Ti3Pt (Pm-3n), V substituting for Pt, 1 in 8 / PET-OMAD-S (machine-learned potential) / substitution energy 3.02 eV
rhombohedral perovskite LaCuO<sub>3</sub>, Lu<sub>La</sub>, 1 out of 8 / HSE06 hybrid DFT (remark: doubtful: it includes the strain energy of another functional's geometry) / substitution energy 0.67 eV
Mg<sub>3</sub>WN<sub>4</sub> (Pmn2<sub>1</sub>), vanadium replacing W, 1 out of 4 / HSE06 hybrid DFT (remark: doubtful: it includes the strain energy of another functional's geometry) / substitution energy 1.37 eV
TiAu<sub>2</sub> (I4/mmm), Y<sub>Ti</sub>, 1 out of 9 / mBEEF (remark: doubtful: it includes the strain energy of another functional's geometry) / substitution energy -0.72 eV